DFT results

Task: estimate the PBEsol result for KTlCu4Nb2S8 (Pm) (remark: doubtful: the cell and its end members may not have kept one structure).
Answer: mixing energy relative to KCu2NbS4 and TlCu2NbS4 in the Ama2 structure -0.150 meV atom⁻¹